DFT results

According to r²SCAN on HSE06 geometries, a Sn vacancy (V(Sn)) in rutile SnO2 (P42/mnm, No. 136) (charge -1, spin 1/2, about C1 symmetry, nucleus: Sn with 6 O at 2.00 to 2.26 Å, 3.07 Å from the atom with the most spin) (remark: the state is in doubt; the isotropic part lacks core polarization) has an isotropic ¹¹⁹Sn hyperfine coupling constant A_iso of 71.0 MHz and an A_dip(¹¹⁹Sn) (A∥ = A_iso + 2A_dip) of -1.83 MHz. According to DD-PBE0 on HSE06 geometries, the Sn-O pair (Sn(Si)–O(i)) in α-quartz SiO2 (P3221, No. 154) (charge +2, spin 1, about C1 symmetry, nucleus: Sn with 5 O at 1.88 to 2.39 Å, part of the defect, 3.42 Å from the atom with the most spin) (remark: the isotropic part lacks core polarization) has an isotropic ¹¹⁹Sn hyperfine coupling constant A_iso of 5.03 MHz and an A_dip(¹¹⁹Sn) (A∥ = A_iso + 2A_dip) of -0.79 MHz.